a mean-field microkinetic model on optB88-vdW//rev-vdW-DF2 (worse than guessing on published processes) predicts that thermal ALD of ZrSi2 on Si-terminated ZrSi2(021) (axes c < a < b) from Zr(CH3)2Cp2, then SiCl4, then H2 (doses: 10 Pa for 2 s then 100 Pa for 10 s then 100 Pa for 10 s, with 5 s purges) (remark: this model missed its lab check; the model has no sink for the precursor's carbon, so any that stays limits growth; some by-products' volatility is assumed; no growth of ZrSi2, with solid SiC favoured; that may be false, as this functional puts deposition too far uphill) has a net Si growth per cycle at 100 °C of 0.0087 atoms/nm², a net Zr growth per cycle at 100 °C of 0.00 atoms/nm², a net Si growth per cycle at 400 °C of 0.00 atoms/nm² and a net Zr growth per cycle at 400 °C of 0.00 atoms/nm².
a mean-field microkinetic model on r²SCAN+rVV10//rev-vdW-DF2 (worse than guessing on published processes) predicts that Ti5Si3-on-Ti5Si3(0001) thermal ALD (Si/Ti-terminated starting surface, TiF4 pulse then SiH3Cl pulse) (doses: 10 Pa for 2 s then 100 Pa for 10 s, with 5 s purges) (remark: this model missed its lab check; some by-products' volatility is assumed; no growth of Ti5Si3, with solid TiF3 favoured; that may be false, as this functional puts deposition too far uphill) has a net Si growth per cycle at 100 °C of 0.00 atoms/nm² and a net Ti growth per cycle at 100 °C of 0.00 atoms/nm².
a mean-field microkinetic model on r²SCAN+rVV10//rev-vdW-DF2 (worse than guessing on published processes) predicts that the Ti(CH3)Cl3/SiH4 thermal ALD process for TiSi2 on Si-terminated C49 TiSi2(021) (a < c < b setting) (doses: 10 Pa for 2 s then 100 Pa for 10 s, with 5 s purges) (remark: this model missed its lab check; the model has no sink for the precursor's carbon, so any that stays limits growth; no growth of TiSi2, with solid SiC favoured; that may be false, as this functional puts deposition too far uphill) has a net Si growth per cycle at 100 °C of 0.00 atoms/nm², a net Ti growth per cycle at 100 °C of 0.00 atoms/nm², a net Si growth per cycle at 200 °C of 0.00 atoms/nm², a net Ti growth per cycle at 200 °C of 0.00 atoms/nm², a net Si growth per cycle at 300 °C of 0.00 atoms/nm² and a net Ti growth per cycle at 300 °C of 0.00 atoms/nm².